Simulation summary

| crystal | symmetry | functional | result | measured |
|---|---|---|---|---|
| HgPbF4 | P4/mmm, no. 123 | PBEsol | bulk modulus B_0 89 GPa | - |
| BeSO4 | I-4 | SCAN | formation energy from the elements -2.09 eV per atom | formation enthalpy = -288.05 kcal/mol (α, 298 K) |